Computed values

* SrCa2O3 (P-3m1): PBEsol bulk modulus B0 107 GPa
* AuK2Cl4 (P4/mmm): PBEsol bulk modulus B0 14 GPa
* AlNbZr (P63/mmc): SevenNet-l3i5 (machine-learned potential) bulk modulus B0 132 GPa
* GaIr2Zr (I4/mmm): PET-OMat-S (machine-learned potential) bulk modulus B0 205 GPa
* TiScS (P4/nmm): SevenNet-0 (machine-learned potential) bulk modulus B0 81 GPa
* Al2B3P5 (Imm2): r²SCAN bulk modulus B0 124 GPa
* GaInS3 (P63/mmc): MACE-MPA-0 (machine-learned potential) bulk modulus B0 79 GPa
* Zn5HgCdO7 (R3m): MACE-MPA-0+D3(BJ) (machine-learned potential) bulk modulus B0 115 GPa
* LuScIn2N4 (R-3m): PBEsol bulk modulus B0 189 GPa
* InZn2Rh3 (P4/mmm): PBEsol bulk modulus B0 192 GPa
* VZnO3 (Cmcm): PBEsol bulk modulus B0 130 GPa
* GaCuSTe (I212121): PET-MAD-S 1.6 (machine-learned potential) bulk modulus B0 64 GPa
* Pd4Nb (I4/m): HSE06 bulk modulus B0 202 GPa
* NbMo2CN2 (Amm2): SevenNet-0 (machine-learned potential) bulk modulus B0 316 GPa
* AlGa3P2Sb2 (Pmm2): PBEsol bulk modulus B0 65 GPa
* Hg7S2Se3Te2 (R3m): PET-OMAD-S (machine-learned potential) bulk modulus B0 48 GPa